First-principles data

[PBEsol] NiIrGe in P4/nmm, (001) surface, 6.1 Å film: N(E) within ~0.2 eV of EF = 1.124 states/eV per atom
[SevenNet-l3i5 (machine-learned potential)] BiSb5As6 in Cm: ΔHf = 0.04 eV per atom
[PBEsol] (11-20)-oriented LiPd surface in P-6m2, 8.2 Å film: surface energy per unit area = 1.36 J/m^2
[r²SCAN] ordered Sn₀.₂₅Si₀.₂₅Ge₀.₅ in Pm: a-axis length = 6.784 angstrom, lattice parameter b = 4.105 angstrom, c-axis lattice parameter = 7.133 angstrom, calculated density = 4.883 g/cm³, mean NN distance = 2.460 angstrom, β (conventional cell) = 90.02 degrees
[r²SCAN+D3(BJ)] ordered SnS₁.₅Se₀.₅, free-standing 2D crystal: electron affinity (EA) = 5.23 eV
[PBEsol] (100)-oriented CoF₂ surface in P4₂/mnm, 6.9 Å film: ionisation energy = 5.86 eV
[HSEsol] TiAsCl in P3m1: computed minimum direct band gap = 1.576 eV
[r²SCAN] ordered In₀.₅Al₀.₅N in I-42d, V_N (q = 0) center, 32-atom cell, from the pure elements: ΔEf = 3.59 eV